DFT results

ordered AgTe0.5Se0.5 in Cm | r2SCAN+rVV10 | unscreened Drude plasma energy 2.12 eV | lowest principal unscreened plasma frequency 1.54 eV | ħω of the lowest plasmon 11.57 eV | total solar absorptance of an opaque surface 68 % | luminous transmittance T_lum for a 10 nm thin film 43 % | width of the photon-energy range with hyperbolic dispersion 0.00 eV
RuCo5 in Amm2 | r²SCAN | formation enthalpy 0.1 eV per atom
C10H10N4O4S2 in P21/c | r2SCAN+rVV10 shifted to the HSE06 gap | long-wavelength refractive index 1.90 | clamped-ion dielectric permittivity ε(∞) 3.62 | refractive index n (λ = 589 nm) 1.98 | optical birefringence (λ → ∞) 0.248 | birefringence Δn at 589 nm 0.268 | Abbe number 14
V2P3O10 in P21/m | r2SCAN+U | V 3d orbital occupancy per atom 3.2 | occupied V 3d band center relative to the valence band maximum -1.63 eV | P 3p orbital occupancy per atom 1.0 | occupied P 3p band center relative to the valence band maximum -7.48 eV | O 2p orbital occupancy per atom 4.9 | occupied O 2p band center relative to the valence band maximum -5.21 eV
ScGe2TaO8 in I-4m2 | r²SCAN | average Bader volume of Sc 8.1 Å3 | average Bader volume of Ge 7.8 Å3 | average Bader volume of Ta 8.7 Å3 | average Bader volume of O 12.7 Å3
TlHIBr in R3m | r2SCAN+rVV10 | average Bader volume of Tl 34.7 Å3 | average Bader volume of H 4.8 Å3 | average Bader volume of I 53.9 Å3 | average Bader volume of Br 40.7 Å3
C4H2N5O6Rb in Pc | r2SCAN + SOC | valence-band spin splitting 0.00 meV | CB spin splitting 0.00 meV
Ni4Mg5Sc9 in P4/mmm | r²SCAN | real part of the dielectric constant at a wavelength of 633 nm -0.79 | optical dielectric constant (imaginary part, 633 nm) 14
VMnCl6 in P1 | r2SCAN+U+rVV10 | mean Bader charge on manganese atoms 1.59 e | mean Bader charge on vanadium atoms 1.78 e | mean Bader charge on chlorine atoms -0.56 e
VNb2S6 in C2/m | r2SCAN+rVV10 | largest sphere-integrated spin magnetic moment 1.61 Bohr magnetons
CsAgZrSeS2 in P21/m | r2SCAN+rVV10 | E_above_hull 0.0 meV atom⁻¹ | atomisation energy per atom 4.52 eV per atom | calculated density 4.98 g/cm^3
FrFeVF6 in Imma | r2SCAN+U | magnitude of the spin contribution to the iron magnetic moment in the presence of SOC 3.44 Bohr magnetons | magnitude of the spin contribution to the vanadium magnetic moment in the presence of SOC 1.53 Bohr magnetons